Q: What does RPA@PBEsol//r2SCAN+rVV10 give for NH<sub>3</sub> on a clean silicon (100) surface, p(2×2) reconstruction with asymmetric (buckled) dimers (undissociated, 0.85 molecules/nm²) (remark: the same calculation in CCSD(T)-corrected RPA+rSE missed its lab check)?
A: The E<sub>ad</sub> (negative values indicate attraction to the surface) is -1.45 eV.

Task: estimate the RPA@PBEsol//r2SCAN+rVV10 result for EtSH adsorbed on amorphous SiO2 with 4.1 OH per nm² (coverage 0.69 per nm², intact) (remark: the same calculation in CCSD(T)-corrected RPA+rSE missed its lab check; one small patch, and a learned potential made the glass; the surface is metastable, as it has a lower form).
Answer: E<sub>ad</sub> (negative values indicate attraction to the surface) -0.55 eV

Q: What does RPBE-D3//r2SCAN+rVV10 give for MeSH adsorbed on fluorinated α-Al2O3(0001), with 15.3 bridging F per nm² (undissociated, 0.73 molecules/nm²) (remark: not checked against measurements)?
A: The E<sub>ad</sub> (negative values indicate attraction to the surface) is -0.23 eV.

Task: estimate the rev-vdW-DF2 result for atomic Cl adsorbed on Ru(0001) (remark: this method missed its lab check).
Answer: adsorption energy, with more negative values meaning stronger binding -4.03 eV and reaction energy of formation from gaseous HCl and gaseous H<sub>2</sub> -1.75 eV

Q: What does rev-vdW-DF2 give for WF<sub>6</sub> on a distorted clean cubic TaN(100) surface (undissociated, 0.65 molecules/nm²) (remark: the same calculation in r2SCAN+rVV10 missed its lab check; the thin slab distorts; the surface is metastable, as it has a lower form; a bond of the surface opens)?
A: The E<sub>ad</sub> (negative values indicate attraction to the surface) is -3.43 eV.

Task: estimate the RPBE//rev-vdW-DF2 result for Si3H8 adsorbed on Si-terminated ZrSi2(021) (axes c < a < b) (remark: the same calculation in rev-vdW-DF2 missed its lab check; a pose with a barely broken bond is lower; some starts fell apart, so it may be short-lived).
Answer: adsorption energy, with more negative values meaning stronger binding 0.35 eV and reaction energy of formation from gaseous SiH<sub>4</sub> and gaseous H<sub>2</sub> 0.55 eV

Q: What does r2SCAN+rVV10 in VASP give for Si(NCO)4 adsorbed on bare Cu(111) (coverage 1.14 per nm², intact) (remark: this method missed its lab check)?
A: The E<sub>ad</sub> (negative values indicate attraction to the surface) is -0.82 eV.

Task: estimate the RPA+rSE@PBEsol//r2SCAN+rVV10 result for TiCl<sub>4</sub> on the hydroxylated (0001) surface of hexagonal La<sub>2</sub>O<sub>3</sub> carrying 10.0 OH groups per nm² (undissociated, 0.83 molecules/nm²) (remark: not checked against measurements; one of several forms of this termination; the surface is metastable, as it has a lower form; a bond of the surface opens).
Answer: E<sub>ad</sub> (negative values indicate attraction to the surface) -3.29 eV

Task: estimate the rev-vdW-DF2 result for the MoOBr adsorbate on a tetragonal MoSi<sub>2</sub>(112) slab with Si termination and a pre-existing O adlayer of 12.1 atoms nm⁻² (cell cross-section 1.24 nm^2) (remark: this method missed its lab check on clean surfaces; the surface itself rearranges; the layer rearranges into a higher form than its reference, and a lower one may exist; the layer has a lower arrangement that the search missed; may include a further rebuilding of the surface).
Answer: adsorption energy, with more negative values meaning stronger binding -4.01 eV and adsorption energy difference from the bare surface (positive if weaker) 1.77 eV

Task: estimate the rev-vdW-DF2//r2SCAN+rVV10 result for CHF<sub>3</sub> on suspended monolayer hexagonal BN (undissociated, 0.74 molecules/nm²) (remark: not checked against measurements).
Answer: E<sub>ad</sub> (negative values indicate attraction to the surface) -0.17 eV

Q: What does rev-vdW-DF2 give for CH3 adsorbed on Al/Ni-terminated NiAl(110) precovered with 12.8 Al per nm² (0.94 nm² cell) (remark: this method missed its lab check on clean surfaces; the surface itself rearranges)?
A: The adsorption energy, with more negative values meaning stronger binding is -2.32 eV and the adsorption energy difference from the bare surface (positive if weaker) is -0.64 eV.

Q: What does RPBE-D3//r2SCAN+rVV10 give for AlMe2Cl adsorbed on a free monolayer of MoS2, with one top S in 16 missing (undissociated, 0.72 molecules/nm²) (remark: not checked against measurements; counts from the monomer, though the vapour can be largely dimers)?
A: The E<sub>ad</sub> (negative values indicate attraction to the surface) is -0.75 eV.

Task: estimate the ωB97M-V//r2SCAN+rVV10 result for O3 adsorbed on bare bixbyite In2O3(111) (coverage 0.56 per nm², intact) (remark: at best metastable, as a reacted form is lower in r2SCAN+rVV10).
Answer: E<sub>ad</sub> (negative values indicate attraction to the surface) -1.08 eV

Q: What does optB88-vdW//rev-vdW-DF2 give for Rh(EtCp)(chd) adsorbed on Rh(211) (chd: 1,3-cyclohexadiene) (remark: the same calculation in rev-vdW-DF2 missed its lab check)?
A: The adsorption energy, with more negative values meaning stronger binding is -3.56 eV and the E<sub>f</sub> [reference phases: Rh(s), CH<sub>4</sub>(g), H<sub>2</sub>(g)] is 10.16 eV.

Q: What does HSE06-D3//r2SCAN+rVV10 give for HF adsorbed on fluorinated MgO(111), with 13.1 bridging F per nm² (undissociated, 1.09 molecules/nm²) (remark: not checked against measurements)?
A: The E<sub>ad</sub> (negative values indicate attraction to the surface) is -0.16 eV.

Task: estimate the r2SCAN+rVV10//rev-vdW-DF2 result for N2 adsorbed on Si/Ti-terminated C54-TiSi2(131) (axes a < b < c) (remark: the same calculation in rev-vdW-DF2 missed its lab check).
Answer: adsorption energy, with more negative values meaning stronger binding -0.79 eV and reaction energy of formation from gaseous NH<sub>3</sub> and gaseous H<sub>2</sub> 1.20 eV

Q: What does r2SCAN+rVV10 give for HCl/H:4H-SiC(0001), with each top-layer Si bonded to a single H (undissociated, 1.02 molecules/nm²) (remark: not checked against measurements)?
A: The E<sub>ad</sub> (negative values indicate attraction to the surface) is -0.11 eV.

Q: What does RPA@PBEsol//r2SCAN+rVV10 give for atomic F adsorbed on W(110), with half a layer of O in threefold hollows (2×1) (coverage 0.88 per nm²) (remark: not checked against measurements)?
A: The E<sub>ad</sub> (negative values indicate attraction to the surface) is -4.14 eV.

Q: What does vdW-DF2 give for Hf(NEt2)4 adsorbed on TiN(111), with a full layer of O in the places of the next N (undissociated, 0.68 molecules/nm²) (remark: not checked against measurements; an idealized termination; a bond of the surface opens)?
A: The E<sub>ad</sub> (negative values indicate attraction to the surface) is -2.33 eV.

Q: What does r2SCAN+rVV10 give for H2O2 adsorbed on Si0.5Ge0.5(100)-(2×1), with one H on each dimer atom (coverage 0.82 per nm², intact) (remark: not checked against measurements; one random arrangement of the alloy; at best metastable, as a reacted form is lower in r2SCAN+rVV10)?
A: The E<sub>ad</sub> (negative values indicate attraction to the surface) is -0.31 eV.

Task: estimate the r2SCAN+rVV10//rev-vdW-DF2 result for SiF3N(CH3)2 adsorbed on Ni-terminated δ-Ni2Si(100) (axes b < a < c) (remark: the same calculation in rev-vdW-DF2 missed its lab check).
Answer: adsorption energy, with more negative values meaning stronger binding -1.36 eV and formation energy relative to CH<sub>4</sub>(g), NH<sub>3</sub>(g), SiH<sub>4</sub>(g), HF(g) and H<sub>2</sub>(g) -4.01 eV

Task: estimate the RPBE-D3//r2SCAN+rVV10 result for atomic Cl adsorbed on hydroxylated tetragonal SrTiO3(001), SrO-ended, with 3.3 OH that bridge two Sr and 3.3 lattice OH per nm² (coverage of 0.83 nm⁻²) (remark: not checked against measurements; the real surface's reconstruction is left out; the surface is metastable, as it has a lower form; a bond of the surface opens).
Answer: E<sub>ad</sub> (negative values indicate attraction to the surface) -1.70 eV and E<sub>ads</sub> (vs. ½ Cl<sub>2</sub>) -0.41 eV

Task: estimate the rev-vdW-DF2 result for AlHF<sub>2</sub> on Al/Co-terminated CoAl(110) (remark: this method missed its lab check).
Answer: adsorption energy, with more negative values meaning stronger binding -2.66 eV and E<sub>f</sub> [reference phases: Al(s), HF(g), H<sub>2</sub>(g)] -4.87 eV

Q: What does r2SCAN+rVV10 give for GeCl4 adsorbed on bare anatase TiO2(101) (coverage 0.86 per nm², intact) (remark: not checked against measurements; at best metastable, as a reacted form is lower in r2SCAN+rVV10)?
A: The E<sub>ad</sub> (negative values indicate attraction to the surface) is -0.71 eV.

Task: estimate the RPA@PBEsol//r2SCAN+rVV10 result for SiCl<sub>4</sub> adsorbed at a hydroxylated wurtzite ZnO(0001) surface bearing 5.6 OH in bridging sites per nm² (undissociated, 0.92 molecules/nm²) (remark: not checked against measurements; the slab has an unscreened polarization field; at best metastable, as a reacted form is lower in r2SCAN+rVV10; a bond of the surface opens).
Answer: E<sub>ad</sub> (negative values indicate attraction to the surface) -1.49 eV

Task: estimate the r2SCAN+rVV10 result for Pt(MeCp)Me3 adsorbed on hydroxylated bixbyite Y2O3(111), with 3.1 bridging OH per nm² (coverage 0.52 per nm², intact) (remark: not checked against measurements).
Answer: E<sub>ad</sub> (negative values indicate attraction to the surface) -0.97 eV

Task: estimate the ωB97M-V//r2SCAN+rVV10 result for dicobalt hexacarbonyl tert-butylacetylene adsorbed on amorphous InGaZnO4 with 6.9 OH per nm² (undissociated, 0.43 molecules/nm²) (remark: not checked against measurements; one small patch, and a learned potential made the glass; the surface is metastable, as it has a lower form).
Answer: E<sub>ad</sub> (negative values indicate attraction to the surface) -1.02 eV

Q: What does ωB97M-V//r2SCAN+rVV10 give for AlMe3 adsorbed on GaN(0001), with three Cl for every four top Ga atoms (undissociated, 0.95 molecules/nm²) (remark: not checked against measurements; the slab has an unscreened polarization field; counts from the monomer, though the vapour can be largely dimers; at best metastable, as a reacted form is lower in r2SCAN+rVV10; a bond of the surface opens)?
A: The E<sub>ad</sub> (negative values indicate attraction to the surface) is -1.05 eV.

Q: What does optB88-vdW//rev-vdW-DF2 give for SiH<sub>4</sub>* on N(CH<sub>3</sub>)<sub>2</sub>-precovered Mo(110), 2.7 N(CH<sub>3</sub>)<sub>2</sub> nm⁻² (cell cross-section 1.12 nm^2) (remark: the same calculation in rev-vdW-DF2 missed its lab check on clean surfaces; the layer rearranges into a higher form than its reference, and a lower one may exist; an adsorbed state may be short-lived; it may split as it lands)?
A: The adsorption energy, with more negative values meaning stronger binding is -2.18 eV and the adsorption energy difference from the bare surface (positive if weaker) is 0.08 eV.

Task: estimate the HSE06-D3//r2SCAN+rVV10 result for acetone adsorbed on bare Ge(100), with buckled dimers (p(2×2)) (undissociated, 0.78 molecules/nm²) (remark: the same calculation in r2SCAN+rVV10 missed its lab check).
Answer: E<sub>ad</sub> (negative values indicate attraction to the surface) -0.97 eV

Q: What does RPBE-D3//r2SCAN+rVV10 give for PhSH adsorbed on bare α-MoO3(010) (undissociated, 0.77 molecules/nm²) (remark: not checked against measurements; the gap nearly closes, so it's sensitive to the cell and method)?
A: The E<sub>ad</sub> (negative values indicate attraction to the surface) is -0.48 eV.

Q: What does rev-vdW-DF2//r2SCAN+rVV10 give for atomic O adsorbed on amorphous Si3N4 with 4.3 F and 4.3 NH per nm² (coverage of 0.86 nm⁻²) (remark: not checked against measurements; one small patch, and a learned potential made the glass; the surface is metastable, as it has a lower form; a bond of the surface opens)?
A: The E<sub>ad</sub> (negative values indicate attraction to the surface) is -5.69 eV and the E<sub>ads</sub> (vs. ½ O<sub>2</sub>) is -2.61 eV.